Computed values

formula & space group & theory & net magnetization [μB per atom] \\
\hline
Nb$_2$ZrTiO$_8$ & Pmm2 & PBE & 0.04 \\
Rb$_2$NaFeF$_5$ & P4/mbm & r2SCAN & 0.45 \\